| compound | case | method | remark | ²⁷Al Fermi contact coupling A<sub>iso</sub> [MHz] | axial hyperfine coupling constant b of ²⁷Al with A∥ = a + 2b [MHz] |
|---|---|---|---|---|---|
| sapphire (Al<sub>2</sub>O<sub>3</sub>) | carbon incorporated on the aluminum sublattice (CAl), charge +2, spin 1/2, about C1 symmetry, nucleus: Al with 5 O at 1.80 to 1.93 Å, 1.88 Å from the atom with the most spin | PBEsol on HSE06 geometries | the isotropic part lacks core polarization | -14.9 | 0.79 |
| aluminum nitride AlN | aluminum-on-nitrogen antisite (AlN), charge -1, spin 1/2, about Cs symmetry, nucleus: Al with 4 N at 1.86 to 1.90 Å, 4.84 Å from the atom with the most spin, mean of 2 alike | PBEsol on HSE06 geometries | rough, as it's sensitive to the k-mesh; the isotropic part lacks core polarization | 12.0 | 1.83 |